transition-state theory on rev-vdW-DF2//r2SCAN+rVV10 (no better than guessing on published processes) run on bare Ru(0001) vs. a-SiO₂ (4.1 OH/nm²), initial uptake of tetrakis(dimethylamido)titanium after the inhibitor acetylacetone (enol) (100 Pa; a layer with a one-molecule gap in each cell wherever it stays), p_precursor = 10 Pa (remark: this method missed its lab check on sticking probabilities; first steps on ideal surfaces, not a film's selectivity; one patch of a glass that a learned potential made; the slab has a lower form; this approach missed its lab check on selectivity; uptake on Ru(0001) may be too high; uptake on SiO2 may be too high) finished: log10 of the uptake rate on Ru(0001) over that on SiO2 (150 °C) = -0.8, log10 of the uptake rate on Ru(0001) over that on SiO2 (250 °C) = -2.3, log10 of the uptake rate on Ru(0001) over that on SiO2 (350 °C) = -2.1